First-principles data

At the r2SCAN level, the (101) face of tetragonal SrCo2P2 (I4/mmm) (d_slab = 3.5 Å) shows a largest atomic spin magnetic moment of 0.895 μB.